Computed values

We ran GGA-PBEsol on rhombohedral Ni4Co3LiSi14 (space group R3) and found that its resistivity ρ at 300 K is 8.2 μΩ·cm.
We ran GGA-PBEsol on triclinic NiFe3P10Se2 (space group P-1) and found that its bulk modulus B0 is 153 GPa.
We ran HSE06 with spin-orbit coupling where it matters, averaged at 300 K on rhombohedral GeSe and found that its direction-averaged hole mass from HSE06 is 0.25 m0.
We ran r²SCAN on a (101) slab of triclinic Ti3Mg2O8 (space group P1) and found that its surface energy per unit area is 1.29 J/m².
When cubic Al3In2Nd3O12 (space group Ia-3d) is calculated with r²SCAN, the crystallographic density Dx is 6.09 g cm⁻³ and the E_compound − E_competing phases is 23 meV per atom.
We ran r²SCAN+rVV10 on Ba2TiNbO6 (space group Fm-3m) and found that its total magnetic moment per atom is 0.00 Bohr magnetons per atom.
We ran r²SCAN+rVV10 on a (10-12) slab of hexagonal Al2KGeAs (space group P63mc) and found that its surface energy per unit area is 0.64 J/m².
When trigonal Rh2CoCu3O6 (space group P-3m1) (temperature: 300) is calculated with r²SCAN+U, the lattice thermal conductivity along the c axis at 300 K (BTE, r2SCAN+U) is 47.75 W/mK.